First-principles data

- α-Al2O3 (R-3c), Zn on Al's site next to a vacancy of O, in its lowest form at each charge: HSE06 (remark: the supercell may bias an open shell's anisotropy; not checked against measurements) CTL (+1/0) referenced to the valence band edge, cell volume changed hydrostatically by -1.5% 3.730 eV, CTL (+1/0) referenced to the valence band edge, cell volume changed hydrostatically by +1.5% 3.847 eV, ε(+1/0) − E_VBM at -2% biaxial (001) strain 3.604 eV, ε(+1/0) − E_VBM at +2% biaxial (001) strain 3.773 eV, ε(+1/0) − E_VBM for the lowest-energy orientation under [100] uniaxial stress at -1% strain 3.762 eV, ε(+1/0) − E_VBM for the lowest-energy orientation under [100] uniaxial stress at +1% strain 3.782 eV
- Aurivillius-phase SrBi2Ta2O9 (Cmc21), Ga on Sr's site: r2SCAN with HSE06 band edges (remark: such peaks were too low in GaN; this method missed its lab check on levels) PL peak position for radiative hole capture by the -1 charge state 1.15 eV
- γ-InSe (R3m) doped with N on 3.12% of the Se sites (5.3×10²⁰ cm⁻³), bulk layered crystal, periodic array of neutral dopants, site beside 3 In (in its layer's upper half, along z), at the undoped r2SCAN+rVV10 lattice, site symmetry 3m, no spin-orbit coupling: r2SCAN on r2SCAN+rVV10 geometries (remark: not checked against measurements; another form is close in energy, and other methods may prefer it; its carriers are neither clearly free nor bound; the valence band edge is ill-defined) calculated average energy of the spin-minority N p gap state, referenced to the valence-band maximum 0.12 eV, calculated bottom of the N p in-gap level in the minority-spin channel, referenced to the valence band maximum 0.02 eV, calculated E_top(N p, minority spin, in gap) − E_VBM 0.24 eV, occupancy of the minority-spin in-gap N p level 3.0 %, N-projected weight of the minority-spin N p level within the bandgap 37 %
- fluorinated (-111)-oriented surface of monoclinic-phase HfO2 with fluorine at 18.3 atoms per square nanometre, one impact of a neutral 75 eV Ar atom, incident along the normal, aimed at a point 0.1 Å from the middle of the widest gap between the top atoms, on a line that passes 1.73 Å from F 1.0 Å above the top and 1.85 Å from F 0.3 Å above the top, slab at 0 K, at the moment of the greatest force on the projectile: r2SCAN molecular dynamics (remark: one trajectory, not a mean) total force on the impinging particle 187.4 eV/Å, d(projectile–nearest Hf) 1.31 Å, instantaneous penetration depth of the projectile from the topmost host atom (negative above it) -0.67 Å, kinetic energy carried by the projectile 10.31 eV
- (101)-oriented α-cristobalite SiO2 with 4.9 single surface silanol groups per square nanometer, etch step (*NH)2(*O)SiF + H(g) → (*NH)2SiHF + *O• (H• breaking the Si-O back bond, from the Si side; NH in place of two of the site's O neighbours), 1.63 nm² cell: r2SCAN+rVV10 (remark: the saddle may be that of another motion) zero-point energy term ΔZPE in the reaction barrier from the adsorbed state 0.13 eV, zero-point energy difference, transition state minus isolated reactants 0.16 eV
- hydroxylated m-ZrO2(-111) at a bridging OH coverage of 4.5 nm⁻², F atom (bonded to S, and to Zr of the surface) of intact adsorbed SF6, coverage 0.75 per nm²: r2SCAN ΔSCF on r2SCAN+rVV10 geometries (remark: its lab check passed, but had no case like this; less sure, as electrons probably drifted into a level that the hole pulls down) F 1s BE (vs. E_vac of the adsorbate-free surface, one-point calibration to experiment) 693.72 eV
- Os (P63/mmc), in shear on (0001) along [2-1-10], other stresses relaxed: r²SCAN length of the most stretched Os–Os bond at 0% shear strain 2.675 Å, length of the most stretched Os–Os bond at 1.4% shear strain 2.691 Å, length of the most stretched Os–Os bond at 3.5% shear strain 2.718 Å, length of the most stretched Os–Os bond at 7% shear strain 2.767 Å
- gas-phase reaction Ti(C5Me5)H3 → Ti(C5Me5)H2 + H: ωB97M-V//PBE0-D3(BJ) (remark: not checked against measurements; a structure keeps a stray imaginary mode) ΔrG (700 K, 1 bar) 143 kJ mol⁻¹
- AlMe2(OiPr) adsorbed on Ge(100)-(2×1), with one OH and one H on each dimer, and every OH on the same side of the row, coverage 0.78 per nm², intact: r2SCAN+rVV10 (remark: not checked against measurements; counts from the monomer, though the vapour can be largely dimers) Ead (negative values indicate attraction to the surface) -1.94 eV
- reaction Co(acac)2(g) + 5/3 (CH3)2NNH2(g) → Co(s) + 5/3 CH3NCH2(g) + 5/3 HCN(g) + 4 CO(g) + 13/3 CH4(g), acac: acetylacetonate: rev-vdW-DF2 (remark: this method missed its lab check, putting depositions too far uphill) reaction energy without zero-point or thermal corrections 4.50 eV, ΔrG at 200 °C, pi = 1 bar for every gas -3.02 eV, ΔrG at 300 °C, pi = 1 bar for every gas -4.41 eV, ΔrG at 400 °C, pi = 1 bar for every gas -5.78 eV
- bis(cyclopentadienyl)magnesium adsorbed on a bare Pd(111) slab, coverage 0.95 per nm², reacted: split into MgC5H5 (on Pd) and C5H5 (on Pd), 5 Mg-C bonds opened: rev-vdW-DF2 (remark: the same calculation in r2SCAN+rVV10 missed its lab check) reactive chemisorption energy, gas-phase reference (negative = exothermic) -3.25 eV
- free-standing (100) slab of antipolar orthorhombic (Pbca) Hf0.5Zr0.5O2 with 6 cation layers, indexed on a 10.0 × 5.2 × 5.1 Å cell, Hf and Zr in alternate planes, bare: r2SCAN+rVV10 (remark: not checked against measurements; it may have no barrier to the lower form; only metastable) surface energy σ (mean of both faces) 2.23 J m⁻², relative energy with the bulk monoclinic (P21/c) phase set to zero 638.0 meV per cation, energy relative to the most stable structure found for this film 89 meV per cation, vacuum-level difference ΔE_vac between the two sides (absolute value) 0.00 eV